First-principles data

| Crystal | System | Theory | Remark | Energetically favoured charge state with EF at the top of the GaN valence band [e] | Thermodynamically stable charge state at EF = E_CBM in GaN [e] |
|---|---|---|---|---|---|
| N vacancy with added H and F near the interface of Si3N4 on the polar faces of GaN | 1.4 Å from the Si3N4/Ga-face GaN(0001) interface (interface 1), on the GaN side | HISS | one site in one model; shallow levels aren't counted | 3 | 1 |